{"formula": "SrAuP", "sg": "I-4m2", "case": "(100) surface, thickness t = 6.4 Å", "xc": "TASK", "density of states within about 0.2 eV of the Fermi energy [states/eV per atom]": 0.412}
{"formula": "Co", "sg": "P6/mmm", "xc": "WC", "density of states within about 0.2 eV of the Fermi energy [states/eV per atom]": 0.729, "mean Fermi speed [10⁵ m/s]": 3.497, "spin polarization near the Fermi level [%]": -50.17, "largest on-site spin moment [μ_B]": 1.697, "experiment": "Co (phase not stated): ordered moment = 1.71 μB (for Co, net of 3d and 4s parts, neutron diffraction)"}